Computed values

Formula & Symmetry & Case & Method & Volume per atom [Å³/atom] \\
\hline
MoWO5 & No. 107 & under 15 GPa pressure & GGA-PBE & 16 \\
monoclinic Ba2BiTaO6 & - & (001) plane strained biaxially by -1% & PET-OMAD-S (machine-learned potential) & 15 \\
double perovskite Ba2ScNbO6 & Fm-3m & - & MACE-MPA-0 (machine-learned potential) & 14 \\
SnSi2O6 & C222 & at 12 GPa & GGA-PBE & 12 \\